RPBE-D3//r2SCAN+rVV10 run on TiCl₄ adsorbate on a fluorinated α-Al₂O₃(0001) slab, 15.3 bridging F atoms/nm², not dissociated, surface concentration 0.73E14 cm-2 (remark: not checked against measurements) finished: adsorption energy E_ads (negative = exothermic) = -0.37 eV
LAK on r2SCAN geometries run on non-crystalline In-Ga oxide of metal composition In:Ga = 1:5, O atom (neighbours Ga at 1.84 Å (which has 4 O), Ga at 1.86 Å (4 O), In at 2.13 Å (5 O); 5.37 Å from the defect) at an O vacancy holding one H (charge 0; as H on metal; the missing O was bonded to 3 Ga; nearest metals Ga at 1.7 Å, Ga at 1.8 Å, Ga at 2.2 Å, Ga at 3.4 Å and Ga at 3.5 Å) (remark: a learned potential made the glass; it may ionize in a larger cell; this form is never the stable one in HSE06) finished: integrated s spin density within the atom's PAW sphere = 0.013 electrons, spin-up minus spin-down p occupancy of the atom's PAW sphere = 0.049 electrons
LDA run on tetragonal HfO₂:Lu,Nb (P42/nmc, 3.12% Lu and 3.12% Nb relative to all cations), unstressed, disorder represented by a single Hf₃₀LuNbO₆₄ quasirandom cell (remark: not checked against measurements) finished: pseudocubic lattice parameter, shortest axis = 5.005 angstrom, intermediate pseudocubic lattice constant = 5.010 angstrom, maximum pseudocubic lattice parameter = 5.104 angstrom
rev-vdW-DF2//r2SCAN+rVV10 run on XeF₂ on AlN(0001) with 75% of top Al sites capped by NH₂ and 25% by NH₃, coverage 1.00 per nm², reacted: split into Xe (unbound), F (unbound) and F (on Al), 2 Xe-F bonds opened (remark: not checked against measurements; the slab has an unscreened polarization field; other products may be lower) finished: adsorption energy of the reacted state relative to the gas-phase molecule (negative if exothermic) = -4.17 eV
r2SCAN run on copper dialuminide in I4/mcm, Na(Al) defect, rich limits from the elemental reference phases or the onset of spontaneous vacancy formation, neglecting secondary compound phases (remark: not checked against measurements) finished: E_sol(Na), Cu-rich, μ_Na = E_bulk(Na) = 0.78 eV, E_sol(Na), Al-rich, μ_Na = E_bulk(Na) = 1.02 eV
scalar-relativistic r2SCAN run on isolated neutral He–Co atom pair, lowest electronic state found, interaction energy divided by the bare nuclear Coulomb repulsion (remark: not checked against measurements; r2SCAN's free Co atom has a configuration that isn't the lowest in CCSD(T)) finished: V(r)/[Z₁Z₂e²/(4πε₀r)] at a separation of 1.6 Å = 0.00125, V(r)/[Z₁Z₂e²/(4πε₀r)] at a separation of 1.8 Å = 0.000820, V(r)/[Z₁Z₂e²/(4πε₀r)] at a separation of 2 Å = 0.000611, V(r)/[Z₁Z₂e²/(4πε₀r)] at a separation of 2.2 Å = 0.000444, V(r)/[Z₁Z₂e²/(4πε₀r)] at a separation of 2.4 Å = 0.000319, V(r)/[Z₁Z₂e²/(4πε₀r)] at a separation of 2.6 Å = 0.000222
PBEsol run on perovskite CaTiO₃ with 1 Y substituting for Ti and 1 H interstitial per 8 formula units, most favorable arrangement found, cell and ions relaxed, space group P1, referred to pseudo-cubic axes a ≤ b ≤ c (remark: not checked against measurements) finished: lattice parameter along the a axis = 3.834 angstrom, b-axis length = 3.871 angstrom, cell parameter along the c axis = 3.892 angstrom, formula unit volume Vfu = 57.74 Å³, mean interoctahedral B–X–B bond angle = 150.0 degrees, greatest deviation of any interaxial angle from 90° = 1.8 degrees
r2SCAN-D4//ωB97X-D3(BJ) run on SBr₂ → SBr + Br (gas phase) (remark: not checked against measurements) finished: bond dissociation energy at 0 K = 2.10 eV
r2SCAN run on 4H-SiC (P63mc) with P on 2.78% of the C sites (1.3×10²¹ cm⁻³), periodic array of neutral dopants, site beside 4 Si (hexagonal), at the undoped r2SCAN lattice, site symmetry 3m (remark: not checked against measurements; another form is close in energy, and other methods may prefer it) finished: relative change in lattice parameter c on relaxing the cell = 0.583 %, relative linear expansion perpendicular to c expected on cell optimization = 0.550 %, doping-induced linear strain coefficient β (ε = βN) = 4.17 Å³, calculated lattice-strain component of ΔEg upon doping = -0.001 eV
transition-state theory on HSE06-D3(BJ)//r2SCAN+rVV10 run on hydroxylated monoclinic ZrO2(-111), with 4.5 bridging OH per nm², reaction MoCl5 → MoCl4* + Cl* at a full inhibitor layer of acetylacetone (enol) (bound by Hacac + OH* → C5H7O2* + H2O; 3.0 per nm²), 1.33 nm² cell, gas at 10 Pa (remark: not checked against measurements; an unconfirmed saddle; the adsorbed precursor is ionized, so this holds only at about one per cell; the product can fall back, so it assumes a further step that takes 1 s; with estimated vibrations) finished: log10(net TOF / s⁻¹) at 250 °C, without competing reactions = -11.3, log10(net TOF / s⁻¹) at 400 °C, without competing reactions = -11.9, log10(net TOF / s⁻¹) at 550 °C, without competing reactions = -12.2
r2SCAN run on ferroelectric orthorhombic hafnium oxide, carbon diffusing interstitially, path: the lowest for long-range travel along one line, charge -2 (remark: not checked against measurements) finished: diffusion barrier = 1.10 eV
scalar-relativistic ωB97M-V run on isolated neutral He–Y atom pair, lowest-lying state found, unrestricted orbitals (remark: unlike r2SCAN's) finished: 2M_S at R = 0.1 Å = 3, 2M_S at R = 0.125 Å = 3, 2M_S at R = 0.2 Å = 3, 2M_S at R = 0.25 Å = 3, 2M_S at R = 0.7 Å = 1, 2M_S at R = 0.8 Å = 1
rev-vdW-DF2 run on titanium trialuminide in I4/mmm, (103) surface plane, outer planes as cut: Al/Al/Al/Ti at depths of 0.0/0.6/1.1/1.7 Å, axes: 3.8 × 3.8 × 8.6 Å (remark: not checked against measurements) finished: vacuum work function = 4.03 eV
PBE0-D4//rev-vdW-DF2 run on solid Fe(CO)5, molecular crystal, space group C2/c, 2 formula units per primitive cell (remark: the same calculation in rev-vdW-DF2 missed its lab check on differences between like compounds) finished: static energy of sublimation ΔE_sub, phonons and molecular vibrations excluded = 59.9 kJ mol⁻¹, heat of sublimation at 298 K = 55.1 kJ mol⁻¹, D4 dispersion contribution to the static sublimation energy = 65.5 kJ mol⁻¹
transition-state theory on optB88-vdW//r2SCAN+rVV10 run on a-Si₃N₄ with an areal density of 4.3 per nm² for NH₂ and 4.3 per nm² for NH, reaction NH2* + MeSO3H → O3SMe* + NH3 (MeSO3H = methanesulfonic acid), 1.16 nm² periodic slab, gas held at 10 Pa (remark: r2SCAN+rVV10 missed its lab check on sticking probabilities; its edge-sharing tetrahedra may be unusually reactive; one patch of a glass that a learned potential made; the slab has a lower form) finished: Arrhenius activation energy of the reaction from the adsorbed state at 250 °C = 0.53 eV, log k (base 10, k in s⁻¹) for the surface reaction from the adsorbed state at 250 °C = 7.1, log10 kr (reverse reaction, kr in s⁻¹) at 250 °C = 2.8, decadic logarithm of the reaction probability per incident molecule at 250 °C = -0.5
r2SCAN+rVV10 run on Ti substituting for Si at the coincidence interface of C54 TiSi2(001) with two sheets of graphene, substituting for Si 2.0 Å from the interface plane, one antisite atom per 0.59 nm², matched at 1:4 surface cells, rotated by 0.1°, graphene strained by -2.8% and -3.4%, with a the shortest axis and c the longest (remark: not checked against measurements; an idealized interface, with no sites tried inside the graphene) finished: segregation energy relative to a substitutional site in bulk TiSi₂ (negative = favorable segregation) = -1.84 eV